(101)-oriented alpha-cristobalite SiO2 with 4.9 Q3 Si-OH surface sites per nm², band of the bend of OH bonded to Hf and Si (one mode per cell) at the reacting site after the step Hf-O-H* + HfCl4 → Hf-O-HfCl3* + HCl (earlier: HfCl4 binds at O-H and loses Cl as HCl, then H2O replaces the grafted group's Cl with OH, releasing HCl (three times)), lateral cell size 1.6 nm² by DFT-PBEsol (remark: not checked against measurements; the product may have lower forms) -> infrared intensity (per cell, field normal to the surface) 220 km/mol
(2×1) phase of H-covered Si(001), band of the Ge-H stretch of GeH2 bonded to two Si (the higher in wavenumber of 2 such; one mode per cell) at the reacting site before the step H* + H* → H2(g) (with both atoms from the first of two neighbouring top atoms that aren't dimerised (SiH-H and GeH-H); each site atom also has an outer H), lateral cell size 2.4 nm² by DFT-PBEsol (remark: not checked against measurements; rough, from few k-points) -> infrared intensity (per cell, summed over both in-plane directions) 160 km/mol
β-Si3N4(0001) covered with NH2 (6.0 nm⁻²) and NH (6.0 nm⁻²), band of the wag of NH2 bonded to two Si (one mode per cell) at the reacting site before the step N-MoF5* + NH3 → N-MoF4(NH2)* + HF (earlier: MoF6 binds at N-H and loses F as HF; one surface proton had also moved), lateral cell size 1.5 nm² by DFT-PBEsol (remark: not checked against measurements; rough, from few k-points) -> infrared intensity (per cell, summed over both in-plane directions) 230 km/mol
bare α-Al2O3(0001), band of the torsion of CH3 bonded to Si (2 modes per cell) at the reacting site after the step SiMe3(NMe2) → SiMe3* + NMe2*, 1.4 nm² cell by r2SCAN+rVV10 (remark: not checked against measurements; the product may have lower forms) -> infrared intensity (per cell, field normal to the surface) 0.3 km/mol
GaN(0001) covered by 3/4 ML NH2 + 1/4 ML NH3 at Ga atop sites, band of the Ga-N stretch of NH3 bonded to Ga (3 modes per cell), lateral cell size 1.0 nm² by DFT-PBEsol (remark: not checked against measurements; the slab has an unscreened polarization field; rough, from few k-points) -> infrared intensity (per cell, summed over both in-plane directions) 130 km/mol
Ge(100)-(2×1), with one OH and one H on each dimer, and every OH on the same side of the row, band of the bend of OH bonded to Ge (4 modes per cell) at the reacting site before the step O-H* + SiMe3(NMe2) → O-SiMe3* + HNMe2, 1.3 nm² cell by DFT-PBEsol (remark: not checked against measurements) -> infrared intensity (per cell, field normal to the surface) 130 km/mol
hydroxylated monoclinic HfO2(-111), with 2.3 terminal OH and 2.3 bridging OH per nm², band of the W-O stretch of O bonded to W (mixed with the bend of OH bonded to two Hf; one mode per cell) at the reacting site after the step O-H* + WF6 → O-WF5* + HF, 1.3 nm² cell by r2SCAN+rVV10 (remark: not checked against measurements; the product may have lower forms) -> infrared intensity (per cell, field normal to the surface) 1.1 km/mol
H-terminated Si0.5Ge0.5(100)-(2×1) (one H per dimer atom), band of the Ge-H stretch of GeH bonded to two Ge and Si (one mode per cell) at the reacting site before the step Si-H* + Hf(NMe2)4 → Si-Hf(NMe2)3* + HNMe2, lateral cell size 1.2 nm² by DFT-PBEsol (remark: not checked against measurements; one random arrangement of the alloy; rough, from few k-points) -> infrared intensity (per cell, summed over both in-plane directions) 56 km/mol